When an ordered monolayer of the thiol C12H26S (R-SH → RS* + ½ H2, R = dodecyl) on bare Co(0001) (5.44 molecules per nm², 2 per cell) is calculated with rev-vdW-DF2 (remark: not checked against measurements; uncertain by about 0.2 μB), the change in slab spin moment due to the molecular overlayer (ferromagnetic state) is -0.4 μB per molecule.
We ran r2SCAN+rVV10 on rev-vdW-DF2 geometries on an ordered monolayer of the phosphonic acid C18H39O3P (R-PO(OH)2 → RPO3H* + ½ H2, R = octadecyl) on bare Ni(111) substrate (3.21 molecules/nm², 1 per cell) (remark: not checked against measurements; uncertain by about 0.2 μB) and found that its change in slab spin moment due to the molecular overlayer (ferromagnetic state) is 0.1 μB per molecule.